[HSE06] baddeleyite-type hafnium(IV) oxide, Ru_Hf, charge -1, spin 1/2, about C1 symmetry, nucleus: O with 3 Hf at 2.13 to 2.23 Å and 1 Ru at 2.23 Å, 2.23 Å from the atom with the most spin: N_p↑ − N_p↓ in the atom's PAW sphere = 0.004 electrons
[HSE06] alpha-quartz SiO2 (space group P3221), interstitial H next to interstitial O, charge 0, spin 1/2, about C1 symmetry, nucleus: O with 2 Si at 1.60 to 1.61 Å, 2.32 Å from the atom with the most spin: N_p↑ − N_p↓ in the atom's PAW sphere = 0.053 electrons